Simulation summary

Cuᵢ in corundum-type Ga₂O₃ was studied in r2SCAN with HSE06 band edges + a hydrogenic model with r2SCAN's band mass (remark: a lower state may be missing; less sure for a partly filled d or f shell; the host's gap may be too narrow), where its charge-state transition level (0/1+) referenced to the VBM equals 4.62 eV and its charge-state transition level (0/1+) under the CBM equals 0.02 eV.